Calculated properties

RPBE//rev-vdW-DF2 gives IrO2 adsorbed on the Ir(100) surface (remark: the same calculation in rev-vdW-DF2 missed its lab check) an energy of adsorption (negative = exothermic) of -3.76 eV and a formation energy, ΔE_form, using solid Ir, H2O gas and H2 gas as references of 1.78 eV. optB88-vdW//rev-vdW-DF2 predicts that CH3 adsorbed on Si-terminated NbSi2(10-12) precovered with 6.5 Br per nm² (1.53 nm² cell) (remark: the same calculation in rev-vdW-DF2 missed its lab check on clean surfaces; the surface itself rearranges) has an energy of adsorption (negative = exothermic) of -2.09 eV and an E_ads − E_ads(clean surface), positive if weaker of 0.40 eV. RPBE//rev-vdW-DF2 gives SiH3Cl on the Co/Si-terminated (100) facet of CoSi after preadsorption of 1.9 Cp rings per nm² (cell cross-section 1.56 nm^2) (remark: the same calculation in rev-vdW-DF2 missed its lab check on clean surfaces; it may split as it lands) an energy of adsorption (negative = exothermic) of -0.72 eV. rev-vdW-DF2//r2SCAN+rVV10 gives Si(OEt)4 adsorbed on hydroxylated monoclinic HfO2(001), with 7.6 bridging OH per nm² (intact molecule, surface coverage 0.95 nm^-2) (remark: not checked against measurements) an adsorption energy, defined as E(adsorbate/surface) − E(surface) − E(free adsorbate) of -1.46 eV. rev-vdW-DF2//r2SCAN+rVV10 predicts that N2O/In0.5Ga0.5As(110), clean surface (intact molecule, surface coverage 0.69 nm^-2) (remark: the same calculation in r2SCAN+rVV10 missed its lab check; the alloy is an ordered stand-in) has an adsorption energy, defined as E(adsorbate/surface) − E(surface) − E(free adsorbate) of -0.24 eV. RPBE-D3//r2SCAN+rVV10 gives MoF6/GaN(10-10), clean surface (intact molecule, surface coverage 1.01 nm^-2) (remark: not checked against measurements) an adsorption energy, defined as E(adsorbate/surface) − E(surface) − E(free adsorbate) of -2.11 eV. RPBE-D3//r2SCAN+rVV10 predicts that O2 adsorbed on a free monolayer of MoSe2 (coverage 0.66 per nm², intact) (remark: not checked against measurements; at best metastable, as a reacted form is lower in r2SCAN+rVV10) has an adsorption energy, defined as E(adsorbate/surface) − E(surface) − E(free adsorbate) of -0.09 eV. rev-vdW-DF2 gives MoCl5 on the CH3-modified Mo3Si(110) slab (silicon termination, initial CH3 surface density 5.9 per nm²) (cell cross-section 1.35 nm^2) (remark: this method missed its lab check on clean surfaces; the layer rearranges into a higher form than its reference, and a lower one may exist) an energy of adsorption (negative = exothermic) of -2.37 eV. RPBE//rev-vdW-DF2 gives Ru(CO)4* on Al-terminated RuAl(100) precovered with 14.9 Al*/nm² (cell cross-section 1.07 nm^2) (remark: the same calculation in rev-vdW-DF2 missed its lab check on clean surfaces; the layer is metastable) an energy of adsorption (negative = exothermic) of -1.44 eV. r2SCAN+rVV10//rev-vdW-DF2 predicts that adsorbed H2 on Ru(0001) with preadsorbed PF3 at 2.9 per nm² (cell cross-section 1.02 nm^2) (remark: the same calculation in rev-vdW-DF2 missed its lab check on clean surfaces) has an energy of adsorption (negative = exothermic) of -0.70 eV. rev-vdW-DF2 gives Mo(CH2CHCHCH2)3 adsorbed on Mo(110) precovered with 9.1 O per nm² (1.75 nm² cell) (remark: this method missed its lab check on clean surfaces) an energy of adsorption (negative = exothermic) of -2.60 eV. HSE06-D3//r2SCAN+rVV10 gives GeH4 on wurtzite-type ZnO(10-10) bearing 3.0 singly coordinated OH, 3.0 bridging OH and 3.0 molecular H2O per nm² (intact molecule, surface coverage 0.75 nm^-2) (remark: not checked against measurements) an adsorption energy, defined as E(adsorbate/surface) − E(surface) − E(free adsorbate) of -0.34 eV. RPBE//rev-vdW-DF2 predicts that AlH3(N(CH3)3) adsorbed on Al-terminated θ-CuAl2(001) precovered with 6.2 I per nm² (cell cross-section 1.46 nm^2) (remark: the same calculation in rev-vdW-DF2 missed its lab check on clean surfaces; the layer rearranges into a higher form than its reference, and a lower one may exist) has an energy of adsorption (negative = exothermic) of 0.43 eV and an E_ads − E_ads(clean surface), positive if weaker of 1.47 eV. rev-vdW-DF2//r2SCAN+rVV10 predicts that Zr(NEtMe)4 adsorbed on Ge(100)-(2×1), with one OH and one H on each dimer, and every OH on the same side of the row (coverage 0.39 per nm², intact) (remark: not checked against measurements; at best metastable, as a reacted form is lower in r2SCAN+rVV10) has an adsorption energy, defined as E(adsorbate/surface) − E(surface) − E(free adsorbate) of -1.12 eV. rev-vdW-DF2 predicts that Al(C2H5)3 on the Al/Sc-terminated (111) surface of Al3Sc at an initial I coverage of 5.2 atoms nm⁻² (cell cross-section 1.16 nm^2) (remark: this method missed its lab check on clean surfaces) has an energy of adsorption (negative = exothermic) of -0.72 eV. rev-vdW-DF2 gives atomic F adsorbed on Rh(111) precovered with 9.9 F per nm² (1.01 nm² cell) (remark: this method missed its lab check on clean surfaces) an energy of adsorption (negative = exothermic) of -3.05 eV and an E_ads − E_ads(clean surface), positive if weaker of 0.72 eV.